Q: What does r2SCAN with HSE06's shift give for SiSb6S3 glass (remark: a learned potential made the glass)?
A: The index of refraction at 1550 nm is 4.565.

Q: What does r2SCAN with HSE06's shift give for AgTe4Se5 glass (remark: a learned potential made the glass)?
A: The index of refraction at 1550 nm is 4.272.

Q: What does r2SCAN with HSE06's shift give for GeSe glass (atomic ratio Ge:Se = 14:86) (remark: a learned potential made the glass)?
A: The index of refraction at 1550 nm is 2.527.

Q: What does r2SCAN with HSE06's shift give for GeTeSe glass (atomic ratio Ge:Te:Se = 37:50:13) (remark: a learned potential made the glass)?
A: The index of refraction at 1550 nm is 4.231.